1. AlGaZn<sub>2</sub>Sr (Imm2, No. 44): r2SCAN meta-GGA mean interband ε2 from 800 to 2500 nm 18
2. Li5AlSi2O8 (C2): r2SCAN meta-GGA electron density of states mass 0.55 m_e, effective density of conduction states at 300 K 1e+19 per cm³, distance to the next conduction band 3.13 eV, hole mass 5.8 m_e, hole density of states mass 7.7 m_e, effective density of valence states at 300 K 5.4e+20 per cm³
3. RuFeMg<sub>2</sub>As<sub>2</sub> (C2/m, No. 12): r2SCAN meta-GGA mean Bader charge (Mg) 1.61 e, mean Bader charge (Fe) 0.26 e, mean Bader charge (Ru) -0.70 e, mean Bader charge (As) -1.39 e
4. BaAg2RuBr8 (P-1): r2SCAN+rVV10 mean Bader charge (Ag) 0.51 e, mean Bader charge (Ba) 1.57 e, mean Bader charge (Ru) 1.06 e, mean Bader charge (Br) -0.46 e